First-principles data

Crystal; Space group; System; Functional; Specific surface energy [J m-2]; observed
Au2Al; Fm-3m; (111) surface; r2SCAN+rVV10; 1.05; -
GaGePr; I4_1md; (112) slab; DFT-r2SCAN; 0.81; -
B2 AuLi; -; (110) slab; DFT-r2SCAN; 0.72; -
Ba3NiCu2; Cmcm; (010) surface, no spin; DFT-r2SCAN; 0.19; -
α-Sn; Fd-3m; (111) slab; DFT-PBE; 0.65; Sn (I41/amd): mean surface energy = 0.68 J/m² (solid at melting point)
MgCu4Sn-type LaMgNi4; -; (100) slab; DFT-r2SCAN; 1.41; -
IrLa2Si3; P6/mmm; (10-11) slab; DFT-r2SCAN; 1.37; -
CuZnS2; P-4m2; (101) surface; DFT-r2SCAN; 0.58; -
BaRh3AlP2; P4/nmm; (001) surface; DFT-r2SCAN; 0.73; -
Ag2Ca; Imma; (010) slab; DFT-r2SCAN; 0.84; -
Cl6SnZn; P312; (11-20) slab; r2SCAN+rVV10; 0.28; -
Ba3OSn; Imma; (100) slab, alternative termination; r2SCAN+rVV10; 0.99; -